Simulation summary

| Compound | Space group | Functional | Result |
|---|---|---|---|
| VO5Se | C2/c, #15 | r²SCAN | average Bader volume of V 7.0 Å³; average Bader volume of Se 8.0 Å³; average Bader volume of O 14.4 Å³ |
| Li4NiFeO6 | C2 | r2SCAN+U | average Bader volume of Li 2.8 Å³; average Bader volume of Ni 6.5 Å³; average Bader volume of Fe 6.5 Å³; average Bader volume of O 12.0 Å³ |
| Sc3Al2Ge4 | C2/m | r²SCAN | average Bader volume of Sc 11.8 Å³; average Bader volume of Al 9.5 Å³; average Bader volume of Ge 28.8 Å³ |
| Al2CuNi3Zr2 | P3m1, #156 | r²SCAN | average Bader volume of Zr 13.7 Å³; average Bader volume of Ni 18.5 Å³; average Bader volume of Cu 17.5 Å³; average Bader volume of Al 8.4 Å³ |
| Al9Co3Y2 | Cmcm, #63 | r²SCAN | average Bader volume of Y 15.1 Å³; average Bader volume of Co 27.2 Å³; average Bader volume of Al 11.7 Å³ |
| Pd6Mn5Ge | C2/m, #12 | r²SCAN | average Bader volume of Mn 11.4 Å³; average Bader volume of Pd 17.6 Å³; average Bader volume of Ge 14.7 Å³ |
| PdCs2H6 | Fm-3m, #225 | r²SCAN | average Bader volume of Cs 40.4 Å³; average Bader volume of Pd 18.2 Å³; average Bader volume of H 11.3 Å³ |
| Ti5S2 | C2/c, #15 | r²SCAN | average Bader volume of Ti 13.6 Å³; average Bader volume of S 19.5 Å³ |
| Sr2GeAsP | P21/m, #11 | r2SCAN+rVV10 | average Bader volume of Sr 20.1 Å³; average Bader volume of Ge 22.6 Å³; average Bader volume of As 40.3 Å³; average Bader volume of P 31.7 Å³ |
| Pd4CaAs3 | P4/mmm, #123 | r²SCAN | average Bader volume of Ca 13.8 Å³; average Bader volume of Pd 18.6 Å³; average Bader volume of As 19.0 Å³ |
| Pa2Cs3Se5F2 | I4/mmm, #139 | r2SCAN+rVV10 | average Bader volume of Cs 39.5 Å³; average Bader volume of Pa 20.0 Å³; average Bader volume of Se 38.3 Å³; average Bader volume of F 19.1 Å³ |
| La2IrPd3Al4 | P-4m2 | r²SCAN | average Bader volume of La 21.6 Å³; average Bader volume of Ir 28.9 Å³; average Bader volume of Pd 28.3 Å³; average Bader volume of Al 9.3 Å³ |
| PtIr2W | Ama2, #40 | r²SCAN | average Bader volume of W 12.2 Å³; average Bader volume of Ir 15.5 Å³; average Bader volume of Pt 15.6 Å³ |
| Y4BiSb2Se | P2/m | r2SCAN+rVV10 | average Bader volume of Y 16.9 Å³; average Bader volume of Bi 42.5 Å³; average Bader volume of Sb 41.6 Å³; average Bader volume of Se 35.3 Å³ |
| Rh4Y3Ca | P4/mmm, #123 | r²SCAN | average Bader volume of Ca 12.3 Å³; average Bader volume of Y 14.6 Å³; average Bader volume of Rh 25.6 Å³ |
| V3MgO7 | Pnma, #62 | r2SCAN+U | average Bader volume of Mg 5.1 Å³; average Bader volume of V 8.0 Å³; average Bader volume of O 14.7 Å³ |
| Sc2ZrAlN | P4/mmm | r²SCAN | average Bader volume of Sc 11.7 Å³; average Bader volume of Zr 17.4 Å³; average Bader volume of Al 31.7 Å³; average Bader volume of N 13.5 Å³ |
| SnAl2Au6 | C2/m, #12 | r²SCAN | average Bader volume of Au 23.1 Å³; average Bader volume of Al 6.8 Å³; average Bader volume of Sn 18.3 Å³ |
| Sn4SbTe5 | I4/m, #87 | r2SCAN+rVV10 | average Bader volume of Sn 26.0 Å³; average Bader volume of Sb 28.4 Å³; average Bader volume of Te 36.5 Å³ |
| Ruddlesden–Popper gadolinium titanium oxysulfide | - | r²SCAN | average Bader volume of Gd 14.4 Å³; average Bader volume of Ti 7.4 Å³; average Bader volume of O 14.5 Å³; average Bader volume of S 23.6 Å³ |
| YPd4CuSn2 | R-3m | r²SCAN | average Bader volume of Y 14.4 Å³; average Bader volume of Pd 19.2 Å³; average Bader volume of Cu 12.1 Å³; average Bader volume of Sn 18.8 Å³ |
| Ga4Cu3IrY2 | P-4m2, #115 | r²SCAN | average Bader volume of Y 15.7 Å³; average Bader volume of Ir 23.5 Å³; average Bader volume of Cu 16.1 Å³; average Bader volume of Ga 16.5 Å³ |
| InZn5 | P4/mmm, #123 | r²SCAN | average Bader volume of Zn 15.3 Å³; average Bader volume of In 21.4 Å³ |
| Pt5MnMg4 | P4/mmm, #123 | r²SCAN | average Bader volume of Mg 5.1 Å³; average Bader volume of Mn 10.3 Å³; average Bader volume of Pt 24.5 Å³ |
| InAu4Hf | C2/m, #12 | r²SCAN | average Bader volume of Hf 12.8 Å³; average Bader volume of Au 20.9 Å³; average Bader volume of In 16.2 Å³ |
| Pd6Au2Si | Amm2 | r²SCAN | average Bader volume of Pd 15.7 Å³; average Bader volume of Au 18.1 Å³; average Bader volume of Si 8.6 Å³ |
| Sr2Ag4InAl3 | P-4m2 | r²SCAN | average Bader volume of Sr 19.9 Å³; average Bader volume of Ag 28.6 Å³; average Bader volume of In 25.0 Å³; average Bader volume of Al 16.3 Å³ |
| Hf2TiInC | P4/mmm | r²SCAN | average Bader volume of Hf 15.7 Å³; average Bader volume of Ti 12.0 Å³; average Bader volume of In 28.5 Å³; average Bader volume of C 14.5 Å³ |
| sumanene (C21H12) | - | r2SCAN+rVV10 | average Bader volume of C 10.0 Å³; average Bader volume of H 6.9 Å³ |
| V12Si3As | Pmmm, #47 | r²SCAN | average Bader volume of V 11.2 Å³; average Bader volume of Si 17.4 Å³; average Bader volume of As 18.6 Å³ |
| AlFe2CrC | P4/mmm, #123 | r²SCAN | average Bader volume of Cr 11.9 Å³; average Bader volume of Fe 12.2 Å³; average Bader volume of Al 10.5 Å³; average Bader volume of C 9.1 Å³ |
| Rh2GeAs | P21/m, #11 | r²SCAN | average Bader volume of Rh 16.0 Å³; average Bader volume of Ge 14.1 Å³; average Bader volume of As 15.4 Å³ |